Simulation summary

Calculations on a substitutional gold atom adjacent to an interstitial vanadium atom in diamond cubic Si (Fd-3m) (charge +2, spin 1, about C2v symmetry, nucleus: Si with 3 Si at 2.35 to 2.39 Å, 1 V at 2.45 Å and 1 Au at 2.48 Å, 2.45 Å from the atom with the most spin, mean of 2 alike) with r2SCAN on HSE06 geometries (remark: the isotropic part lacks core polarization) yield an isotropic part of the ²⁹Si hyperfine tensor of 40.7 MHz and a ²⁹Si anisotropic HFCC A<sub>aniso</sub> (A∥ = A<sub>iso</sub> + 2A_aniso) of 6.68 MHz.
With optB88-vdW//rev-vdW-DF2, we obtain for the reaction HCHO* → HCO* + H* on Rh(111) precovered with 1.9 (MeCp) per nm² (1.57 nm² cell) (remark: the same calculation in rev-vdW-DF2 missed its lab check on clean surfaces' barriers) an activation energy from the adsorbed reactant of 0.16 eV and an E<sub>a</sub> of the reverse step, with the products adsorbed apart as the reference of 0.64 eV.
Calculations on an In dangling bond (backed by two P and one O) with Si in place of the In near the interface of Al2O3 on In-terminated InP(001) (0.3 Å into the InP from interface 2, the lower cation-terminated (001) face of InP against Al2O3) with DFT-r2SCAN (remark: one site in one model; a metastable level in HSE06; a nearby site is lower; a lower state of another sort isn't counted; the same calculation in HSE06 missed its lab check) yield a trap energy E<sub>T</sub> − E<sub>V</sub> for the 0/-1 transition, with respect to the InP valence band of 0.95 eV.
With DFT-HSE06, we obtain for wz-ZnO:Na,Al with 25% Na and 25% Al as percentages of all cation sites (relaxed lattice parameters and positions (zero stress), one Zn<sub>24</sub>Na<sub>12</sub>Al<sub>12</sub>O<sub>48</sub> SQS, no configurational averaging) (remark: this method missed its lab check) a computed E<sub>gap</sub> (counting any defect levels) of 2.11 eV.
Calculations on an Al atom (in CH3Al; bonded to C, and to 4 Mo of the surface) of reacted AlMeCl2 (split into CH3Al (on Mo) and 2 × Cl (on Mo)) on bare Mo(110) (coverage 0.89 per nm²) with RPBE ΔSCF on r2SCAN+rVV10 geometries (remark: not checked against measurements; other products may be lower) yield a core-level Al 2p3/2 binding-energy shift (relative to Al bonded to C and 2 Cl in gaseous AlMeCl2, after adding the adsorbate-free surface's work function) of -4.88 eV.
With DFT-HSE06, we obtain for an interstitial hydrogen atom adjacent to an oxygen self-interstitial in bixbyite In<sub>2</sub>O<sub>3</sub> (Ia-3) (spin-polarized, total moment 1 μB at charge state +2 and 0 μB at charge state +1, not the lowest-energy structure but a metastable one at charge state +1) (remark: the pair isn't bound at some charges; such values missed their lab check) an effective phonon frequency ħΩ for charge state +2 in the +2/+1 configuration coordinate diagram of 32 meV, an E<sub>rel</sub> (q = +1, from the q = +2 geometry) of 1.53 eV, a mean number of phonons emitted (Huang–Rhys factor) on relaxing in charge state +1 from the charge +2 geometry of 36 and an effective phonon frequency ħΩ for charge state +1 in the +2/+1 configuration coordinate diagram of 39 meV.
Calculations on ordered Fe-for-Ti substitution (1 per 8 Ti sites) in NTi (Fm-3m) (neutral Ti7FeN8 cell of symmetry Fm-3m, in tension along [100], other stresses relaxed) with DFT-r2SCAN yield a volume change at 1% tensile strain of 0.6 %, a volume change at 2.5% tensile strain of 1.5 %, a volume change at 5% tensile strain of 3.1 %, a volume change at 7.5% tensile strain of 4.8 %, a volume change at 10% tensile strain of 6.5 % and a volume change at 12.5% tensile strain of 8.2 %.
Calculations on lithium substituting for zinc adjacent to tungsten substituting for indium in GaInO<sub>4</sub>Zn (P2/m) (Ga and Zn ordered in rows, charge 0, spin 1, on the In site with 6 O at a mean 2.19 Å, about C1 symmetry, nucleus: W with 6 O at 1.98 to 2.13 Å, part of the defect and with the most spin) with DFT-HSE06 (remark: transition-metal guests' couplings missed their lab check; sensitive to the k-mesh; rough, as it's sensitive to the k-mesh; the orbital term is left out, and may be large; the isotropic part lacks core polarization; in a test radical the isotropic part was over 25% off the all-electron value) yield an anisotropic ¹⁸³W hyperfine coupling constant b (A∥ = a + 2b) of 16.5 MHz.